{"formula": "amorphous HfO2 with 6.7 OH per nm²", "case": "reaction [C7H5O2]* + HfCl4 → Cl* + [C7H5O2]HfCl3* at a full inhibitor layer of benzoic acid (bound by PhCOOH + OH* → C7H5O2* + H2O; 5.0 per nm²), less one molecule per cell,, 1.19 nm² cell", "xc": "r2SCAN+rVV10", "remark": "an unconfirmed saddle; one patch of a glass that a learned potential made", "reacting Hf-O distance at the transition state (shorter of two) [Å]": 2.76, "reacting Hf-O distance at the transition state (longer of two) [Å]": 2.81, "reacting Cl-Hf distance at the transition state (shorter of two) [Å]": 2.51, "reacting Cl-Hf distance at the transition state (longer of two) [Å]": 2.83}